Computed values

Compound  Case  Theory  Remark  Result
Co substituting for Ru at the coincidence interface of RuAl(110) with Si-terminated 3C-SiC(111)  substituting for Ru 3.4 Å from the interface plane, one solute atom per 1.64 nm², matched at 13:20 surface cells, rotated by 16.1°, SiC strained by 0.8% and -1.3%  r2SCAN meta-GGA  not checked against measurements; an idealized interface, with no sites tried inside the SiC  segregation energy from substitutional solution in the RuAl bulk (negative when the solute is bound) -0.15 eV
Si substituting for Al at the coincidence interface of RuAl(110) with Ti(0001)  substituting on the most compressed Al site, one solute atom per 1.26 nm², matched at 10:18 surface cells, rotated by 5.3°, Ti strained by -2.2% and -4.2%  r2SCAN meta-GGA  not checked against measurements; an idealized interface, with no sites tried inside the Ti; a lower structure may exist; a lower, rearranged form isn't counted  segregation energy from substitutional solution in the RuAl bulk (negative when the solute is bound) 0.21 eV
Co at a Ru site of the [1-10] Σ9 (221) symmetric tilt grain boundary in RuAl with the CsCl structure  area per solute atom of 0.80 nm²  r2SCAN meta-GGA  not checked against measurements  solute binding energy at the most stable site relative to a substitutional site in bulk RuAl, negative if bound -0.18 eV